First-principles data

Q: What does PBEsol give for substitutional Ta on the In site in delafossite silver indium oxide (space group R-3m) (on 1 of 7 sublattice sites)?
A: The ΔE_sub is -2.3 eV.

Q: What does PBEsol give for substitutional As on the Si site (site 2 of 3) in Y2Ir3AuSi4 (space group C222) (on 1 of 12 sublattice sites)?
A: The ΔE_sub is 0.8 eV.